With r2SCAN+rVV10, we obtain for the band of the bend of GeH bonded to Cl and two Si (the lower in wavenumber of 2 such; one mode per cell) at the reacting site before the step Cl* + H* → HCl(g) (with one atom from each of two neighbouring top atoms that aren't dimerised (GeH-Cl and GeH-H); each site atom also has an outer H) on otherwise H-covered Si(001)-2×1 (2.4 nm² cell) a harmonic frequency of 598 cm-1 and a harmonic wavenumber with deuterium substituted for hydrogen of 427 cm-1.
With LAK on r2SCAN geometries, we obtain for an O atom (bonded to 1 In, 1 Ga and 1 Zn; 3.71 Å from the defect) at an O vacancy holding one H (charge +1; as H on metal; the missing O was bonded to 1 In, 1 Ga and 1 Zn; nearest metals In at 2.1 Å, Zn at 2.4 Å, Ga at 3.3 Å, In at 3.5 Å and Zn at 3.7 Å) in amorphous InGaZnO4 of low density (5.24 g/cm³) (remark: such values missed their lab check; a learned potential made the glass; includes a lasting rearrangement of the glass) a C_Q(¹⁷O) of 5.20 MHz.
Calculations on CH3C(ads) → CH3(ads) + C(ads) on mixed-terminated (Al/Rh) RhAl(110) with rev-vdW-DF2 yield a breaking C–C bond length in the transition state of 2.13 Å, a ν‡ (magnitude of the imaginary frequency, fixed slab) of 365 cm-1, a net Bader charge of the adsorbate at the transition state of -1.50 e and a zero-point energy correction to the forward activation energy of -0.06 eV.
Calculations on an In atom (bonded to 5 O and 1 H; to 6 O without the defect; 2.06 Å from the defect) at interstitial H (charge -1; as H on metal; nearest metals In at 1.8 Å, In at 2.1 Å, Ga at 3.3 Å, Zn at 3.4 Å and In at 3.6 Å) in amorphous oxide with a metal composition of In:Ga:Zn = 2:2:1 with DFT-r2SCAN (remark: such values missed their lab check, which had only other elements; a learned potential made the glass; usually not the lowest form at this charge) yield a C_Q (e²qQ/h) of ¹¹⁵In of -136 MHz and a η (EFG) of 0.34.
With PBEsol ΔSCF on HSE06 geometries, we obtain for the mean line of the regular O atoms inside the amorphous SiO2 on the channel's lower face in a stack of La-doped HfO2/SiO2 dielectric stack on the (001) surface of silicon (remark: one small model of the interface; includes this model's interface dipole) a ΔBE(O 1s) vs. the interior mean of the a-SiO2 on the channel's top surface of -0.20 eV.
With B3LYP-D4/C-PCM, we obtain for the second intermediate in the aqueous oxidation of the Si-Ge bond of SiH2(OH)-Ge(GeH3)3 (a cluster model of SiGe) by H2O2 (3 further explicit waters, etchant at 1 mol/L, multistep oxidation; at this point: adduct) a length of the Si–Ge bond to the leaving group of 2.398 Å.
Calculations on initially bare wurtzite ZnO(10-10), after adsorbing 4.5 HBr per nm² (1.34 nm² cell) with r2SCAN+rVV10 (remark: from a provisional projection) yield an initial mean ICOHP of intact O–Zn backbonds, surface O later bonded to 1 added H of -2.56 eV and a mean ICOHP per intact O–Zn back bond in the modified surface, surface O carrying 1 added H of -1.66 eV.
Calculations on H3O⁺-mediated Si–N hydrolysis in the SiN_x cluster model SiF3-NHSiH3 in aqueous acid (3 added explicit waters, c(etchant) = 1 mol/L, along the associative path) with PBE0-D3(BJ)/SMD//B3LYP-D4 (remark: this method missed its lab check; no saddle was found, so a constrained structure stands in for it; probably too high, as the hydronium must stay beside the bond) yield a TS3 free energy vs. free reactants (Si-N bond rupture, 25 °C) of 28.4 kJ mol⁻¹.
Calculations on the initial uptake of tetrakis(dimethylamido)hafnium after the inhibitor (dimethylamino)trimethylsilane (100 Pa; a layer with a one-molecule gap in each cell wherever it stays) on clean W(110) compared with amorphous TiO2 with an OH density of 4.1 nm⁻² (precursor pressure of 10 Pa) with transition-state theory on optB88-vdW//r2SCAN+rVV10 (no better than guessing on published processes) (remark: r2SCAN+rVV10 missed its lab check on sticking probabilities; first steps on ideal surfaces, not a film's selectivity; one patch of a glass that a learned potential made; the limits are for a further step that takes 1 s or no time; this approach missed its lab check on selectivity; uptake on TiO2 may be too low; uptake on W(110) may be too high) yield a lower bound on the orders of magnitude by which uptake is faster on W(110) than on TiO2 at 350 °C of 0.0 and an upper limit of the log10 uptake-rate ratio W(110)/TiO2 at 350 °C of 1.7.
With r2SCAN+rVV10, we obtain for a free-standing (100) film of 6 cation layers cut from polar orthorhombic (Pca21) Hf0.5Zr0.5O2 (polar axis c, Hf and Zr in alternate planes, 1×2 cell, bare, doped with 1 Ge for Hf per 51 Å² cell, dopants in the middle layers) (remark: not checked against measurements; includes the doped film's leaving its phase; the k-mesh can miss a band edge) an ionisation energy (face with the higher vacuum level before doping) of 7.63 eV, an ionisation energy (face with the lower vacuum level before doping) of 7.56 eV, an electron affinity (face with the higher vacuum level before doping) of 3.52 eV, an electron affinity (face with the lower vacuum level before doping) of 3.45 eV and a calculated electronic band gap (counting any surface states) of 4.11 eV.
Calculations on Mo(NMe2)4 adsorbed on amorphous SiO2 with 4.1 OH per nm² (coverage 0.69 per nm², intact) with RPBE-D3//r2SCAN+rVV10 (remark: the same calculation in r2SCAN+rVV10 missed its lab check; one small patch, and a learned potential made the glass; the surface is metastable, as it has a lower form; at best metastable, as a reacted form is lower in r2SCAN+rVV10) yield an adsorbate binding energy Eb (more negative = stronger binding) of -1.35 eV.
With r2SCAN (VASP), we obtain for Mo on Al's site at the coherent twin boundary on (111) in Al (Fm-3m, cubic) (relative to the bulk site) (remark: not checked against measurements; the reference site may not be converged) a segregation energy in a hexagonally stacked layer 0.0 Å from the fault centre of -0.057 eV, a site energy at 2.3 Å from the fault center (cubic stacking) of 0.196 eV, a site energy at 4.6 Å from the fault center (cubic stacking) of 0.037 eV and a site energy at 6.9 Å from the fault center (cubic stacking) of 0.066 eV.
Calculations on the reaction NH3(g) → N(surface) + 3/2 H2(g) on N adsorbed on clean Ir(111), coverage 5.2 nm⁻² (0.76 nm^2 surface supercell) with RPBE//r2SCAN+rVV10 (remark: r2SCAN+rVV10 missed its lab check) yield a ΔEr averaged over coverage from 0 to this value of 1.10 eV.
With DFT-PBEsol, we obtain for Zn on the B site in c-BN (defect charge +1, spin magnetic moment 2 μB) (remark: rough, as its spin state depends on the k-points) a distance between Zn and its nearest N neighbour of 1.78 Å, a Zn–N stretching force constant for the nearest N atom of 20.8 eV/Å², a distance from Zn to each of its 2nd to 4th closest N neighbours of 1.82 Å and a k_stretch(Zn–N) for the 2nd–4th closest N atoms to Zn of 15.3 eV/Å².
With RPBE ΔSCF on r2SCAN+rVV10 geometries, we obtain for a Mo atom (bonded to 6 F, and to Ru of the surface) of intact adsorbed MoF6 on bare Ru(0001) (coverage 0.99 per nm²) (remark: not checked against measurements; at best metastable, as a reacted form is lower; less sure for a transition metal in a compound) a XPS chemical shift of Mo 3d5/2 vs. Mo bonded to 6 F in MoF6(g) (adsorbate-free surface work function added) of -7.79 eV.
With CCSD(T)//ωB97X-D3(BJ), we obtain for the gas-phase ion-pair formation e⁻ + SiH(NMe2)2 → Si(NMe2)2⁺ + H⁻ + e⁻ (remark: not checked against measurements) a 0 K thermochemical threshold energy of 8.63 eV.